formula & space group & method & remark & mixing energy relative to PbO and SrO in the Pbcm structure [meV atom⁻¹] \\
\hline
SrPbO$_{2}$ & Pmc2$_{1}$ & HSE & doubtful: it includes the strain energy of another functional's geometry & 33.33 \\